{"compound": "Sr2Cu2Ga3", "space_group": "C2/m", "method": "DFT-r2SCAN", "bare plasma frequency ωpl [eV]": 4.31, "√⟨v_F²⟩ [×10⁵ m/s]": 6.23, "product of resistivity and mean free path [×10⁻¹⁶ Ω m²]": 18.1, "smallest principal plasma frequency [eV]": 3.56, "largest principal plasma frequency [eV]": 4.89, "product of bulk resistivity and mean free path (ρ0λ) along the optimal axis [×10⁻¹⁶ Ω m²]": 14.6}
{"compound": "MnAg2Au", "space_group": "Pmm2", "method": "DFT-r2SCAN", "bare plasma frequency ωpl [eV]": 5.67, "√⟨v_F²⟩ [×10⁵ m/s]": 7.79, "product of resistivity and mean free path [×10⁻¹⁶ Ω m²]": 12.5, "smallest principal plasma frequency [eV]": 5.30, "largest principal plasma frequency [eV]": 5.99, "product of bulk resistivity and mean free path (ρ0λ) along the optimal axis [×10⁻¹⁶ Ω m²]": 11.1}
{"compound": "U3Hf2ZrN6", "space_group": "C2/m", "method": "DFT-r2SCAN", "bare plasma frequency ωpl [eV]": 3.99, "√⟨v_F²⟩ [×10⁵ m/s]": 4.82, "product of resistivity and mean free path [×10⁻¹⁶ Ω m²]": 16.2, "smallest principal plasma frequency [eV]": 3.83, "largest principal plasma frequency [eV]": 4.20, "product of bulk resistivity and mean free path (ρ0λ) along the optimal axis [×10⁻¹⁶ Ω m²]": 14.8}
{"compound": "ZnGa8Al2", "space_group": "C2/m", "method": "DFT-r2SCAN", "bare plasma frequency ωpl [eV]": 7.87, "√⟨v_F²⟩ [×10⁵ m/s]": 11.0, "product of resistivity and mean free path [×10⁻¹⁶ Ω m²]": 9.28, "smallest principal plasma frequency [eV]": 7.12, "largest principal plasma frequency [eV]": 8.48, "product of bulk resistivity and mean free path (ρ0λ) along the optimal axis [×10⁻¹⁶ Ω m²]": 8.26}
{"compound": "IrAu3Zn4", "space_group": "P4/mmm", "method": "DFT-r2SCAN", "bare plasma frequency ωpl [eV]": 6.61, "√⟨v_F²⟩ [×10⁵ m/s]": 10.2, "product of resistivity and mean free path [×10⁻¹⁶ Ω m²]": 12.3, "smallest principal plasma frequency [eV]": 5.60, "largest principal plasma frequency [eV]": 7.06, "product of bulk resistivity and mean free path (ρ0λ) along the optimal axis [×10⁻¹⁶ Ω m²]": 10.7}
{"compound": "NpAl4", "space_group": "Imma", "method": "DFT-r2SCAN", "bare plasma frequency ωpl [eV]": 2.60, "√⟨v_F²⟩ [×10⁵ m/s]": 4.19, "product of resistivity and mean free path [×10⁻¹⁶ Ω m²]": 33.3, "smallest principal plasma frequency [eV]": 2.24, "largest principal plasma frequency [eV]": 3.17, "product of bulk resistivity and mean free path (ρ0λ) along the optimal axis [×10⁻¹⁶ Ω m²]": 24.0}
{"compound": "Rh6IrZn", "space_group": "C2/m", "method": "DFT-r2SCAN", "bare plasma frequency ωpl [eV]": 3.77, "√⟨v_F²⟩ [×10⁵ m/s]": 2.78, "product of resistivity and mean free path [×10⁻¹⁶ Ω m²]": 10.6, "smallest principal plasma frequency [eV]": 3.67, "largest principal plasma frequency [eV]": 3.88, "product of bulk resistivity and mean free path (ρ0λ) along the optimal axis [×10⁻¹⁶ Ω m²]": 10.0}
{"compound": "Sc3Rh4Al", "space_group": "R-3m", "method": "DFT-r2SCAN", "bare plasma frequency ωpl [eV]": 2.51, "√⟨v_F²⟩ [×10⁵ m/s]": 4.72, "product of resistivity and mean free path [×10⁻¹⁶ Ω m²]": 39.8, "smallest principal plasma frequency [eV]": 2.46, "largest principal plasma frequency [eV]": 2.59, "product of bulk resistivity and mean free path (ρ0λ) along the optimal axis [×10⁻¹⁶ Ω m²]": 38.3}
{"compound": "Y3Ru2Pt", "space_group": "P4/mmm", "method": "DFT-r2SCAN", "bare plasma frequency ωpl [eV]": 4.59, "√⟨v_F²⟩ [×10⁵ m/s]": 6.48, "product of resistivity and mean free path [×10⁻¹⁶ Ω m²]": 16.2, "smallest principal plasma frequency [eV]": 4.14, "largest principal plasma frequency [eV]": 5.40, "product of bulk resistivity and mean free path (ρ0λ) along the optimal axis [×10⁻¹⁶ Ω m²]": 12.9}
{"compound": "Hf3NbRu4", "space_group": "Pmmm", "method": "DFT-r2SCAN", "bare plasma frequency ωpl [eV]": 4.16, "√⟨v_F²⟩ [×10⁵ m/s]": 4.81, "product of resistivity and mean free path [×10⁻¹⁶ Ω m²]": 15.7, "smallest principal plasma frequency [eV]": 3.13, "largest principal plasma frequency [eV]": 4.69, "product of bulk resistivity and mean free path (ρ0λ) along the optimal axis [×10⁻¹⁶ Ω m²]": 12.3}
{"compound": "La2NiGe3", "space_group": "P6/mmm", "method": "DFT-r2SCAN", "bare plasma frequency ωpl [eV]": 2.67, "√⟨v_F²⟩ [×10⁵ m/s]": 3.87, "product of resistivity and mean free path [×10⁻¹⁶ Ω m²]": 27.7, "smallest principal plasma frequency [eV]": 2.60, "largest principal plasma frequency [eV]": 2.82, "product of bulk resistivity and mean free path (ρ0λ) along the optimal axis [×10⁻¹⁶ Ω m²]": 24.0}
{"compound": "La3PdAu2Hg2In", "space_group": "Amm2", "method": "DFT-r2SCAN", "bare plasma frequency ωpl [eV]": 3.56, "√⟨v_F²⟩ [×10⁵ m/s]": 4.24, "product of resistivity and mean free path [×10⁻¹⁶ Ω m²]": 17.7, "smallest principal plasma frequency [eV]": 3.03, "largest principal plasma frequency [eV]": 4.12, "product of bulk resistivity and mean free path (ρ0λ) along the optimal axis [×10⁻¹⁶ Ω m²]": 13.1}
{"compound": "Ta2Rh3Pt3", "space_group": "Pmmm", "method": "DFT-r2SCAN", "bare plasma frequency ωpl [eV]": 3.58, "√⟨v_F²⟩ [×10⁵ m/s]": 3.88, "product of resistivity and mean free path [×10⁻¹⁶ Ω m²]": 17.8, "smallest principal plasma frequency [eV]": 3.28, "largest principal plasma frequency [eV]": 3.76, "product of bulk resistivity and mean free path (ρ0λ) along the optimal axis [×10⁻¹⁶ Ω m²]": 16.3}
{"compound": "Pd3ScO6", "space_group": "Cmmm", "method": "DFT-r2SCAN", "bare plasma frequency ωpl [eV]": 1.86, "√⟨v_F²⟩ [×10⁵ m/s]": 2.33, "product of resistivity and mean free path [×10⁻¹⁶ Ω m²]": 40.9, "smallest principal plasma frequency [eV]": 0.98, "largest principal plasma frequency [eV]": 2.69, "product of bulk resistivity and mean free path (ρ0λ) along the optimal axis [×10⁻¹⁶ Ω m²]": 23.1}
{"compound": "Mg14MnCu", "space_group": "P-6m2", "method": "DFT-r2SCAN", "bare plasma frequency ωpl [eV]": 5.15, "√⟨v_F²⟩ [×10⁵ m/s]": 7.48, "product of resistivity and mean free path [×10⁻¹⁶ Ω m²]": 15.0, "smallest principal plasma frequency [eV]": 4.95, "largest principal plasma frequency [eV]": 5.24, "product of bulk resistivity and mean free path (ρ0λ) along the optimal axis [×10⁻¹⁶ Ω m²]": 14.5}
{"compound": "Y4InSnC2", "space_group": "P-6m2", "method": "DFT-r2SCAN", "bare plasma frequency ωpl [eV]": 3.91, "√⟨v_F²⟩ [×10⁵ m/s]": 7.70, "product of resistivity and mean free path [×10⁻¹⁶ Ω m²]": 28.2, "smallest principal plasma frequency [eV]": 0.28, "largest principal plasma frequency [eV]": 4.78, "product of bulk resistivity and mean free path (ρ0λ) along the optimal axis [×10⁻¹⁶ Ω m²]": 18.9}